Calculated properties

Sn2SeTe, sheet, +1.2% biaxial strain in its plane
functional: DFT-HSE06
mean nearest-neighbour distance: 2.804 Å
geometric thickness (center to center of the outermost atoms): 9.375 Å
shortest Se–X distance (X in the first shell): 2.718 Å
largest Se–ligand distance in the first coordination shell: 2.851 Å

Sc4Ni6SnGe3 (Pm), at 3 GPa
functional: DFT-r2SCAN
volume: 15 Å³/atom

Pb3Sn2BeTe6 (C2/m)
functional: MACE-MPA-0 (machine-learned potential)
lowest Γ-point phonon frequency excluding acoustic modes (imaginary reported as negative): -281.0 cm-1

Ti3MoCo2Si3 (Amm2), -2% biaxial strain in the (001) plane
functional: DFT-r2SCAN
density of states N(E) averaged over approximately EF ± 0.2 eV: 0.515 states/eV per atom
energy difference ΔE with respect to the unstrained lattice: 12.51 meV atom⁻¹
mean in-plane stress (negative in compression): -7.702 GPa